First-principles data

We ran r2SCAN on the (111) surface of MoZn3 in Pm-3m (remark: on (111), with the saddle 0.02 eV below the gas) and found that its energy barrier for dissociating gaseous H2O on the surface (r²SCAN) is 0.00 eV. When Pb31MoSe32 in I4/mmm is calculated with r²SCAN+rVV10 (remark: the magnetic order is undecided), the maximum atomic magnetic moment μ_max is 2.40 μ_B, the saturation magnetisation μ_0M_s is 0.02 T, the absolute spin polarisation at the Fermi level is 44 % and the lowest energy among non-FM spin configurations, referenced to FM is 0.0 meV per magnetic atom.